Simulation summary

| Formula | Space group | Theory | Result |
|---|---|---|---|
| Dy₂Al | Pnma | DFT (r2SCAN) | distance between the nearest dysprosium and aluminum atoms 3.05 Å |
| HgZn₂Cl₆ | C2/c | r2SCAN+rVV10 | distance between the nearest zinc and chlorine atoms 2.25 Å; distance between the nearest mercury and chlorine atoms 2.51 Å |
| VRuRhAl | F-43m | DFT (r2SCAN) | distance between the nearest ruthenium and aluminum atoms 2.59 Å; distance between the nearest vanadium and rhodium atoms 2.59 Å; distance between the nearest vanadium and ruthenium atoms 2.59 Å |
| KCuAu₂S₂ | C2/m | r2SCAN+rVV10 | distance between the nearest copper and sulfur atoms 2.17 Å; distance between the nearest gold and sulfur atoms 2.35 Å; distance between the nearest potassium and sulfur atoms 3.25 Å |
| Nb₂NiRh₂ | C2/m | DFT (r2SCAN) | distance between the nearest niobium and rhodium atoms 2.62 Å; distance between the nearest niobium and nickel atoms 2.64 Å |
| Zr₂Mn₃Ga | R-3m | DFT (r2SCAN) | distance between the nearest manganese and gallium atoms 2.61 Å; distance between the nearest zirconium and manganese atoms 3.04 Å |
| Ba₃IrZn | P2₁/m | r2SCAN+rVV10 | distance between the nearest iridium and zinc atoms 2.50 Å; distance between the nearest barium and iridium atoms 3.03 Å |
| La6Al2SiSe14 | P3 | r2SCAN+rVV10 | distance between the nearest silicon and selenium atoms 2.25 Å; distance between the nearest aluminum and selenium atoms 2.33 Å; distance between the nearest lanthanum and selenium atoms 2.97 Å |
| CsSr₂NpO₅ | Immm | DFT (r2SCAN) | distance between the nearest neptunium and oxygen atoms 2.12 Å; distance between the nearest strontium and oxygen atoms 2.44 Å; distance between the nearest cesium and oxygen atoms 3.23 Å |
| Ca₂MgIr₃Ge₄ | P-4m2 | DFT (r2SCAN) | distance between the nearest iridium and germanium atoms 2.45 Å; distance between the nearest magnesium and germanium atoms 2.60 Å; distance between the nearest calcium and germanium atoms 3.20 Å |
| mullite-type GdMn₂O₅ | - | r2SCAN+U | distance between the nearest manganese and oxygen atoms 1.87 Å; distance between the nearest gadolinium and oxygen atoms 2.35 Å |
| C₁₄H₁₄BrFO | P1 | r2SCAN+rVV10 | distance between the nearest carbon and hydrogen atoms 1.08 Å; distance between the nearest carbon and oxygen atoms 1.22 Å; distance between nearest carbon atoms 1.33 Å; distance between the nearest carbon and fluorine atoms 1.37 Å; distance between the nearest carbon and bromine atoms 1.90 Å |
| Pd₂₁Sn₂P₆ | Fm-3m | DFT (r2SCAN) | distance between the nearest palladium and phosphorus atoms 2.34 Å; distance between nearest palladium atoms 2.65 Å; distance between the nearest palladium and tin atoms 2.76 Å |
| YMg4Ag | P-62m | DFT (r2SCAN) | distance between the nearest magnesium and silver atoms 2.68 Å; distance between the nearest yttrium and silver atoms 3.09 Å |
| InTiTaO₆ | P-31c | DFT (r2SCAN) | distance between the nearest titanium and oxygen atoms 1.96 Å; distance between the nearest tantalum and oxygen atoms 1.98 Å; distance between the nearest indium and oxygen atoms 2.19 Å |
| Ca4CrCo2C5 | C2/m | DFT (r2SCAN) | distance between nearest carbon atoms 1.30 Å; distance between the nearest cobalt and carbon atoms 1.80 Å; distance between the nearest chromium and carbon atoms 1.94 Å; distance between the nearest calcium and carbon atoms 2.54 Å |